{"compound": "ZnSe", "space_group": "I-4m2", "system": "under -1% of biaxial strain in the (001) plane", "method": "DFT (PBE)", "lattice constant a [Å]": 4.012, "lattice constant c [Å]": 5.808}
{"compound": "(101)-oriented intermetallic AgAu surface", "space_group": "P4/mmm", "system": "7.0-Å-thick slab", "method": "DFT (PBE)", "remark": "doubtful: it includes the strain energy of another functional's geometry", "surface energy [J/m²]": 0.72}
{"compound": "(11-20)-oriented ordered PbS0.5Se0.5 surface", "space_group": "R-3m", "system": "8.6-Å-thick slab", "method": "DFT (PBEsol)", "electron affinity [eV]": 3.50}
{"compound": "(111)-oriented pyrite-type PdSb2 surface", "system": "11.2-Å-thick slab", "method": "WC", "density of states within about 0.4 eV of the Fermi level [states/eV per atom]": 0.447}
{"compound": "MgSn2SSe2", "space_group": "P-3m1", "system": "Cl substituting for S, 1 in 4", "method": "DFT (r2SCAN)", "remark": "doubtful", "substitution energy [eV]": 0.43}
{"compound": "intermetallic MgIn2", "space_group": "C2/m", "method": "DFT (PBEsol)", "lattice constant a [Å]": 10.29, "lattice constant b [Å]": 4.332, "lattice constant c [Å]": 3.356}
{"compound": "ordered WSe1.5Te0.5", "space_group": "Pmn21", "system": "2D form, 2-layer", "method": "rev-vdW-DF2", "remark": "doubtful", "mean electron mass [electron masses]": 0.51}
{"compound": "hafnium zirconium titanium nitride HfZrTi2N4", "space_group": "R-3m", "system": "(11-20) facet, 6.3-Å-thick slab", "method": "PET-MAD-S 1.6 (machine-learned potential)", "surface energy [J/m²]": 2.96}
{"compound": "ordered Sc0.5In0.5N", "space_group": "Pmmn", "method": "rSCAN", "remark": "doubtful: it includes the strain energy of another functional's geometry", "energy of formation [eV per atom]": -1.02}
{"compound": "Al7InP3As2Sb3", "space_group": "Pm", "method": "DFT (PBEsol)", "hole mass (harmonic mean over directions) [m_e]": 0.225, "energy of mixing from In8P3As2Sb3 and Al8P3As2Sb3 in the Pm structure [meV/atom]": 11.08}
{"compound": "(001)-oriented intermetallic Cu2Zn surface", "space_group": "Cmcm", "system": "5.5-Å-thick slab", "method": "revPBE+D3(BJ)", "remark": "doubtful: it includes the strain energy of another functional's geometry", "surface energy [J/m²]": 2.55}
{"compound": "intermetallic PdAuSn8", "space_group": "C222", "method": "PET-OMat-S (machine-learned potential)", "bulk modulus [GPa]": 50}
{"compound": "intermetallic RuNiAgAl2", "space_group": "I4mm", "method": "PET-OMat-S (machine-learned potential)", "remark": "without LO-TO splitting", "top optical phonon [cm⁻¹]": 335}
{"compound": "Ga4AlAs5", "space_group": "Cm", "method": "DFT (PBE)", "mean electron mass [electron masses]": 0.03}
{"compound": "MnNbC2", "space_group": "P63/mmc", "system": "(10-10) surface, 12.2 Å film", "method": "DFT (r2SCAN)", "remark": "doubtful", "work function [eV]": 4.53}
{"compound": "cobalt palladium silicide CoPdSi", "space_group": "P-62m", "system": "Ge_Si (next to 6 Co and 3 Pd), 1/9 substitution", "method": "DFT (PBEsol)", "density of states within about 0.4 eV of the Fermi level [states/eV per atom]": 0.813, "spin polarisation near the Fermi level [%]": -31.47, "largest spin moment on one atom [μB]": 0.490}
{"compound": "orthorhombic TiNiSi", "space_group": "Pnma", "method": "DFT (PBE)", "density of states within about 0.4 eV of the Fermi level [states/eV per atom]": 0.532}
{"compound": "β-MgCl2", "space_group": "P-3m1", "system": "2D form, 3-layer", "method": "DFT-LDA", "hole mass (harmonic mean over directions) [m_e]": 4.934}
{"compound": "gallium aluminum arsenide Ga4Al3As7", "space_group": "Cm", "method": "PBE+D3(BJ)", "calculated widest gap near the Fermi level [eV]": 0.802, "calculated gap between filled and empty levels [eV]": 0.802}
{"compound": "lanthanum copper indium oxide LaCu2InO4", "space_group": "C2/m", "system": "N_O (2-fold site), with 6.25% nitrogen and +2% equibiaxial strain parallel to (001) in the ordered crystal's frame", "method": "HSEsol", "remark": "doubtful", "calculated widest gap near the Fermi level [eV]": 1.450}
{"compound": "molybdenum selenide MoSe2", "system": "vanadium-for-Mo substitution in a sheet, dopant: V, 14.3%", "method": "SCAN", "ionization potential [eV]": 5.56}
{"compound": "tantalum molybdenum selenide TaMoSe4", "space_group": "P-6m2", "system": "As_Se (next to 3 Ta), 1/16 substitution", "method": "vdW-DF-C09", "density of states within about 0.4 eV of the Fermi level [states/eV per atom]": 0.393}
{"compound": "Nb3CN2", "space_group": "P-6m2", "method": "DFT (PBE)", "volume [Å³ per atom]": 11.1}
{"compound": "zinc gallium sulfide ZnGa2S4", "system": "Cu_Zn in a sheet, 1/4 substitution", "method": "PBE+D3", "remark": "doubtful: the moment doesn't fit the electron count, so bands are partly filled on this k-mesh", "net spin moment of the cell [μB]": 0.778, "largest spin moment on one atom [μB]": 0.246}
{"compound": "LaYAl6", "space_group": "P-6m2", "method": "DFT (PBE)", "bulk modulus [GPa]": 67}
{"compound": "InSn", "system": "(010) film, about 10 Å thick ({110} on the underlying cubic axes)", "method": "DFT (PBEsol)", "work function [eV]": 4.03}
{"compound": "(10-10)-oriented NiAs-type CrTe surface", "space_group": "P63/mmc", "system": "14.3-Å-thick slab", "method": "DFT (PBE)", "work function [eV]": 4.50}
{"compound": "ZrGa2-type TiAl2", "method": "DFT (r2SCAN)", "density of states within about 0.4 eV of the Fermi level [states/eV per atom]": 0.443}
{"compound": "Cs2PdC2", "space_group": "P-3m1", "system": "(11-20) surface, 11.5 Å film", "method": "hybrid DFT (HSE06)", "calculated band gap [eV]": 1.63}
{"compound": "B27-TiB", "system": "Sc_Ti, 1/16 substitution", "method": "DFT (PBEsol)", "density of states within about 0.4 eV of the Fermi level [states/eV per atom]": 0.551}
{"compound": "Al6Sb5As", "space_group": "Pm", "system": "V_Sb (q = 0) (site 4 of 5), 24-atom supercell, elemental reference states", "method": "PET-OMat-S (machine-learned potential)", "defect formation energy [eV]": 3.14}
{"compound": "ilmenite-type LiNbO3", "space_group": "R-3", "system": "(0001) surface, 4.7 Å film", "method": "DFT (PBEsol)", "electron affinity [eV]": 2.56, "experiment": "LiNbO3 (R3c): electron affinity 1.5 eV"}